First-principles data

Q: What does LDA give for Ir2ZnGa (space group P4/mmm)?
A: The C33 is 396.5 GPa, the C44 is 127.0 GPa, the Hill-averaged Poisson ratio is 0.310, the aggregate compressional wave velocity V_P is 5.060 km/s, the polycrystalline transverse sound velocity is 2.655 km/s and the Θ_D (elastic) is 373.4 K.

Q: What does vdW-DF give for Mg2PH (space group No. 166)?
A: The C33 is 95.39 GPa, the C44 is 14.35 GPa, the Hill-averaged Poisson ratio is 0.262, the aggregate compressional wave velocity V_P is 7.010 km/s, the polycrystalline transverse sound velocity is 3.983 km/s and the Θ_D (elastic) is 474.6 K.

Task: estimate the PBEsol result for TaTiCo6 (space group P4/mmm).
Answer: C33 372.7 GPa, C44 184.7 GPa, Hill-averaged Poisson ratio 0.272, aggregate compressional wave velocity V_P 6.419 km/s, polycrystalline transverse sound velocity 3.595 km/s and Θ_D (elastic) 531.4 K

Task: estimate the PBEsol result for BaPd2P2 (space group I4/mmm).
Answer: C33 75.86 GPa, C44 35.83 GPa, direction-averaged ω_p 4.681 eV, intraband plasma energy for polarisation parallel to the basal plane 5.248 eV, Drude plasma frequency for light polarized along c 3.263 eV and mean ρ_0 × λ over crystal directions 12.00 10⁻¹⁶ Ω m²

Q: What does PBEsol give for NiY2N2 (space group No. 139)?
A: The C33 is 350.8 GPa, the C44 is 62.93 GPa, the in-plane ρ_0 × λ (⊥ c) is 70.60 10⁻¹⁶ Ω m², the Hill-averaged Poisson ratio is 0.254, the aggregate compressional wave velocity V_P is 6.632 km/s and the polycrystalline transverse sound velocity is 3.806 km/s.

Q: What does PBEsol give for CdAt2 (space group No. 122)?
A: The C33 is 14.60 GPa, the C44 is 8.00 GPa, the ω_max(Γ) of the simulation cell is 130.7 1/cm, the Hill-averaged Poisson ratio is 0.272, the aggregate compressional wave velocity V_P is 1.532 km/s and the polycrystalline transverse sound velocity is 0.857 km/s.

Q: What does HSE06 give for Cu3Ba2 (space group No. 166)?
A: The C33 is 33.96 GPa, the C44 is 17.07 GPa, the Hill-averaged Poisson ratio is 0.276, the aggregate compressional wave velocity V_P is 2.898 km/s, the polycrystalline transverse sound velocity is 1.612 km/s and the Θ_D (elastic) is 171.4 K.

Task: estimate the PBEsol result for Sc2Sr2O5 (space group No. 123).
Answer: C33 163.9 GPa, C44 45.04 GPa and Hill-averaged Poisson ratio 0.385